We ran rev-vdW-DF2 on an ordered monolayer of the amine C4H11N (R-NH2 → RNH2*, R = butyl) on bare Al(111) (4.15 molecules per nm², 2 per cell) (remark: not checked against measurements) and found that its work function of the uncoated surface is 4.23 eV.
When an ordered monolayer of the phosphonic acid C12H11O3P (R-PO(OH)2 → RPO3H* + ½ H2, R = biphenyl-4-yl) on bare Ta(110) (5.21 molecules per nm², 2 per cell) is calculated with BEEF-vdW on rev-vdW-DF2 geometries (remark: not checked against measurements), the work function of the uncoated surface is 5.01 eV.
We ran optB88-vdW on rev-vdW-DF2 geometries on an ordered monolayer of the thiol C10H5F17S (R-SH → RS* + ½ H2, R = 1H,1H,2H,2H-perfluorodecyl) on clean (100) facet of TiC (3.57 × 10¹⁴ molecules/cm², 2 per cell) (remark: not checked against measurements; noisy by about 0.05 eV) and found that its work function of the uncoated surface is 4.68 eV.
We ran optB88-vdW on rev-vdW-DF2 geometries on an ordered monolayer of the phosphonic acid C12H27O3P (R-PO(OH)2 → RPO3H* + ½ H2, R = dodecyl) on Ru(10-10) (clean surface) (4.36 × 10¹⁴ molecules/cm², 1 per cell) (remark: not checked against measurements; noisy by about 0.05 eV) and found that its work function of the uncoated surface is 5.04 eV.
When an ordered monolayer of the amine C6H7N (R-NH2 → RNH2*, R = phenyl) on bare CoSi2(111), ending in a Si-Co-Si trilayer (4.1 molecules per nm², 2 per cell) is calculated with BEEF-vdW on rev-vdW-DF2 geometries (remark: not checked against measurements), the work function of the uncoated surface is 5.37 eV.
We ran optB88-vdW on rev-vdW-DF2 geometries on an ordered monolayer of the carboxylic acid C8H8O2 (R-COOH → RCOO* + ½ H2, R = benzyl) on Mo(110) (clean surface) (3.58 × 10¹⁴ molecules/cm², 1 per cell) (remark: not checked against measurements; noisy by about 0.05 eV) and found that its work function of the uncoated surface is 4.85 eV.
When an ordered monolayer of the sulfonic acid C6H6O3S (R-SO3H → RSO3* + H*, R = phenyl, H* on a surface anion) on clean (110) facet of RuO2 (5.1 × 10¹⁴ molecules/cm², 2 per cell) is calculated with r²SCAN+rVV10 on rev-vdW-DF2 geometries (remark: not checked against measurements; r2SCAN+rVV10's magnetism here may be an artefact), the work function of the uncoated surface is 5.61 eV.
When an ordered monolayer of the phosphonic acid C11H23O3P (R-PO(OH)2 → RPO3H* + ½ H2, R = undec-10-enyl) on Ir(111) (clean surface) (4.49 × 10¹⁴ molecules/cm², 2 per cell) is calculated with optB88-vdW on rev-vdW-DF2 geometries (remark: not checked against measurements; noisy by about 0.05 eV), the work function of the uncoated surface is 5.77 eV.
When an ordered monolayer of the alkyne C20H38 (R-C≡CH → RCC* + ½ H2, R = octadecyl) on clean (100) facet of TiN (3.2 × 10¹⁴ molecules/cm², 2 per cell) is calculated with optB88-vdW on rev-vdW-DF2 geometries (remark: not checked against measurements; noisy by about 0.05 eV), the work function of the uncoated surface is 3.20 eV.
We ran rev-vdW-DF2 on an ordered monolayer of the thiol C11H24OS (R-SH → RS* + ½ H2, R = 11-hydroxyundecyl) on Ag(111) (clean surface) (4.63 × 10¹⁴ molecules/cm², 1 per cell) (remark: not checked against measurements) and found that its work function of the uncoated surface is 4.77 eV.
When an ordered monolayer of the phosphonic acid C18H39O3P (R-PO(OH)2 → RPO3H* + ½ H2, R = octadecyl) on Rh(111) (clean surface) (4.02 × 10¹⁴ molecules/cm², 1 per cell) is calculated with optB88-vdW on rev-vdW-DF2 geometries (remark: not checked against measurements; noisy by about 0.05 eV), the work function of the uncoated surface is 5.46 eV.
When an ordered monolayer of the amine C10H6F17N (R-NH2 → RNH2*, R = 1H,1H,2H,2H-perfluorodecyl) on bare Ni(111) (2.75 molecules per nm², 1 per cell) is calculated with optB88-vdW on rev-vdW-DF2 geometries (remark: not checked against measurements; noisy by about 0.05 eV), the work function of the uncoated surface is 5.38 eV.
We ran optB88-vdW on rev-vdW-DF2 geometries on an ordered monolayer of the phosphonic acid C6H7O3P (R-PO(OH)2 → RPO3H* + ½ H2, R = phenyl) on bare WC(0001), ending in W (4.55 × 10¹⁴ molecules/cm², 2 per cell) (remark: not checked against measurements; noisy by about 0.05 eV) and found that its work function of the uncoated surface is 5.10 eV.
We ran optB88-vdW on rev-vdW-DF2 geometries on an ordered monolayer of the amine C8H19N (R-NH2 → RNH2*, R = octyl) on bare β-Mo2N(001) (5.54 × 10¹⁴ molecules/cm², 1 per cell) (remark: not checked against measurements; r2SCAN+rVV10's magnetism here may be an artefact; noisy by about 0.05 eV) and found that its work function of the uncoated surface is 4.15 eV.
We ran optB88-vdW on rev-vdW-DF2 geometries on an ordered monolayer of the carboxylic acid C11H5F17O2 (R-COOH → RCOO* + ½ H2, R = 1H,1H,2H,2H-perfluorodecyl) on Cu(110) (clean surface) (3.19 × 10¹⁴ molecules/cm², 2 per cell) (remark: not checked against measurements; noisy by about 0.05 eV) and found that its work function of the uncoated surface is 4.78 eV.
When an ordered monolayer of the thiol C4H10S (R-SH → RS* + ½ H2, R = butyl) on Pd(111) (clean surface) (4.36 × 10¹⁴ molecules/cm², 2 per cell) is calculated with optB88-vdW on rev-vdW-DF2 geometries (remark: not checked against measurements; r2SCAN+rVV10's magnetism here may be an artefact; noisy by about 0.05 eV), the work function of the uncoated surface is 5.58 eV.